| Crystal | Space group | Case | Theory | Result |
|---|---|---|---|---|
| Ti4Co7Ge6 | Im-3m, No. 229 | - | TM | electronic density of states near the Fermi level (within about 0.4 eV) 0.785 states/eV per atom |
| Li3NbO4 | I4/mmm | (100) surface, 6.1 Å film | optB88-vdW | ionization potential (IP) 6.49 eV |